{"compound": "Pb3ZrTi2O9", "space_group": "Cm", "method": "DFT-r2SCAN", "isochoric specific heat at 298 K [J/(g K)]": 0.321}